{"formula": "amorphous InGaZnO4 (cooled at 3 K/ps)", "case": "O atom (bonded to 1 In, 1 Ga and 1 Zn at 1.92 to 2.10 Å), defect-free, quenched sample 3", "xc": "LAK on r2SCAN geometries", "remark": "such values missed their lab check; a learned potential made the glass; the sign means little, as η is near 1", "C_Q (e²qQ/h) of ¹⁷O [MHz]": 3.19}
{"formula": "amorphous In-Ga-Zn-O (In:Ga:Zn = 4:2:3)", "case": "O atom (bonded to 3 In; 3.84 Å from the defect) at an O vacancy (charge 0; the missing O was bonded to 3 In; nearest metals In at 1.6 Å, In at 2.0 Å, In at 2.2 Å, Ga at 3.0 Å and Zn at 3.2 Å)", "xc": "LAK on r2SCAN geometries", "remark": "such values missed their lab check; a learned potential made the glass", "C_Q (e²qQ/h) of ¹⁷O [MHz]": 5.59}